Calculated properties

DFT (r2SCAN) gives MgBe2Zn3Te6 (P3m1) a volume of 27.4 Å³/atom. PET-OMat-S (machine-learned potential) gives MgCoSn (No. 129) (cell parameters taken from MgCoGe) a bulk modulus of 151 GPa. PET-OMAD-S (machine-learned potential) gives AgAu5Sn4Sb4 (No. 2) a volume of 23.8 Å³/atom. hybrid DFT (HSE06) predicts that PbS (Amm2) (+1% biaxial strain in the (001) plane) has a longest distance from Pb to its first shell of neighbours of 3.231 Å and a strain normal to the (001) plane of -0.677 %. GFN1-xTB (tight binding) gives Ge3Si (P21/m) (-2% biaxial strain in the (001) plane) an energy relative to the unstrained cell of 8.380 meV/atom and a mean in-plane stress, positive in tension of -2.819 GPa. DFT-LDA predicts that In2Sb4O8BrCl (No. 139) has a calculated band gap of 0.85 eV. DFT (r2SCAN) gives Au4In (No. 87) a volume of 18.2 Å³/atom. MACE-MPA-0 (machine-learned potential) gives Pt5Zn3 (No. 65) (remark: without LO-TO splitting) a top optical phonon of 194 cm-1.